Calculated properties

* InGaAlAs3(010) surface [Imm2], 6.2 Å thick film: WC ionization potential (IP) 5.00 eV